DFT results

MnAl2Ge (Cmcm), no spin by PBEsol+SOC => energy relative to the ferromagnetic start 2.79 meV per Mn atom